Simulation summary

Q: What does r2SCAN+U give for a (1 1 2) slab of tetragonal CsBa2Cr2F11 (space group I4/mmm, No. 139)?
A: The surface formation energy is 0.47 J m-2.

Q: What does DFT-r2SCAN give for a (1 1 8) slab of tetragonal Ti4ZnSi7 (space group I-4m2, No. 119)?
A: The surface formation energy is 1.72 J m-2.

Task: estimate the DFT-r2SCAN result for the (01-11) surface of Ca2H3Cl (space group P-3m1).
Answer: surface formation energy 0.54 J m-2

Task: estimate the DFT-r2SCAN result for a (1 0 0) slab of tetragonal Fe3Pd13 (space group P4/mmm, No. 123).
Answer: surface formation energy 1.81 J m-2